Simulation summary

[ωB97X-D3(BJ)] gaseous BMe2(SiMe3)⁻, doublet, anion of: dimethyl(trimethylsilyl)borane (remark: more diffuse functions might bind the anion more; the ion is at best metastable): central atom–ligand distance d(B–C) = 1.619 Å, B–Si distance = 1.962 Å, C-B-C bond angle = 115 degrees, angle between the B–C and B–Si bonds = 121 degrees
[ωB97X-D3(BJ)] product complex of the gas-phase ligand exchange Ru(C2H5)Cp(CO)2 + BCl3 → RuCpCl(CO)2 + BCl2CH2CH3, multiplicity: singlet: B-C internuclear distance for the bond formed in going from reactants to products = 1.59 Å, Mayer bond order of the B–C bond formed in the reaction = 1.13